Calculated properties

Q: What does PBEsol give for Li2HCl (R-3m) (+1% uniaxial strain along [1-100])?
A: The average transverse strain is -0.265 %.

Task: estimate the PBEsol result for CdCrSe₂ (R3m, rhombohedral) (uniaxial strain ε = -1% along [11-20]).
Answer: average transverse strain 0.419 %

Task: estimate the PBE result for CoNiSi₄ (I4₁/amd, tetragonal) (uniaxial strain ε = -0.8% along [110]).
Answer: average transverse strain 0.238 %

Q: What does r²SCAN give for Pd₄Se (P-42₁c, tetragonal) (uniaxial strain ε = +1.5% along [001])?
A: The average transverse strain is -0.605 %.

Q: What does PBEsol give for ZrHfMo4N6 (P-3m1) (-2% uniaxial strain along [0001])?
A: The average transverse strain is 0.604 %.

Task: estimate the PBEsol result for LiLaZn₄Ge₄ (P4mm, tetragonal) (uniaxial strain ε = -3% along [110]).
Answer: average transverse strain 0.980 %

Task: estimate the LDA result for ZnO (uniaxial strain ε = -2% along [1-100]).
Answer: average transverse strain 0.741 %

Task: estimate the r²SCAN result for Ti2Te3 (P-31c) (-1.6% uniaxial strain along [0001]).
Answer: average transverse strain 0.451 %

Task: estimate the PBEsol result for Mg₃Zn₂O₅ (R-3m, rhombohedral) (uniaxial strain ε = -3% along [1-100]).
Answer: average transverse strain 0.780 %

Task: estimate the PBEsol result for Fe₂CoNi (I-4m2, tetragonal) (uniaxial strain ε = +2.4% along [110]).
Answer: average transverse strain -0.738 %

Q: What does PBE+D3(BJ) give for ZrSnS₂Se₂ (P3m1, trigonal) (uniaxial strain ε = +1% along [1-100])?
A: The average transverse strain is -0.231 %.

Q: What does PBEsol give for YScIn₂Al₂N₆ (P3m1, trigonal) (uniaxial strain ε = +0.5% along [0001])?
A: The average transverse strain is -0.098 %.

Q: What does PBEsol give for MgLa₆Al (P4/mmm, tetragonal) (uniaxial strain ε = +3% along [001])?
A: The average transverse strain is -0.907 %.

Q: What does PBE give for Ti₃Co₃GeSi₂ (P-62m, hexagonal) (uniaxial strain ε = +2% along [1-100])?
A: The average transverse strain is -0.569 %.

Q: What does PBE give for LiPtF₆ (R-3, rhombohedral) (uniaxial strain ε = -1% along [0001])?
A: The average transverse strain is 0.437 %.

Task: estimate the PBEsol result for Cr2O3 (R-3c) (+0.75% uniaxial strain along [11-20]).
Answer: average transverse strain -0.236 %

Q: What does PBEsol give for Si₄C₃Ge (P6₃mc, hexagonal) (uniaxial strain ε = -4.5% along [0001])?
A: The average transverse strain is 0.673 %.

Task: estimate the PBE result for MgNb2O6 (P-421m) (+2.25% uniaxial strain along [110]).
Answer: average transverse strain -0.323 %

Task: estimate the PBE+D3(BJ) result for beta-GaS (P63/mmc) (+1.5% uniaxial strain along [1-100]).
Answer: average transverse strain -0.308 %

Q: What does PBE+D3(BJ) give for trigonal Se (uniaxial strain ε = +1.6% along [11-20])?
A: The average transverse strain is -0.374 %.

Q: What does PBE+D3(BJ) give for BiVS4 (P-6m2) (+0.8% uniaxial strain along [11-20])?
A: The average transverse strain is -0.312 %.

Task: estimate the PBEsol result for anatase-type ZrO2 (I41/amd) (+1% uniaxial strain along [001]).
Answer: average transverse strain -0.326 %

Q: What does PBEsol give for NaLiNb₂O₆ (R3, rhombohedral) (uniaxial strain ε = -1% along [0001])?
A: The average transverse strain is 0.259 %.

Task: estimate the r²SCAN result for W₂GeSi₃ (I4₁md, tetragonal) (uniaxial strain ε = +1% along [001]).
Answer: average transverse strain -0.171 %